DFT results

- Au₈Ni (space group I4/mmm, #139), -1% uniaxial strain along [100]: PET-OMat-S (machine-learned potential) strain energy Es 0.143 meV per atom, uniaxial tensile stress (negative in compression) -0.278 GPa